Simulation summary

transition-state theory on r²SCAN+rVV10 (no better than guessing on published processes) run on bare W(110) as against amorphous SiO2 with 4.1 × 10¹⁴ OH/cm², initial uptake of methoxo(methyl)bis(methylcyclopentadienyl)hafnium after the inhibitor butanal (100 Pa; a full layer wherever it stays), precursor pressure at the surface 10 Pa (remark: this method missed its lab check on sticking probabilities; first steps on ideal surfaces, not a film's selectivity; one patch of a glass that a learned potential made; the reference surface relaxed to a lower form; the slab has a lower form; this approach missed its lab check on selectivity; uptake on W(110) may be too high) finished: base-10 logarithm of the uptake rate on W(110) relative to SiO2 at 150 °C = -20.4, base-10 logarithm of the uptake rate on W(110) relative to SiO2 at 250 °C = -17.3, base-10 logarithm of the uptake rate on W(110) relative to SiO2 at 350 °C = -14.6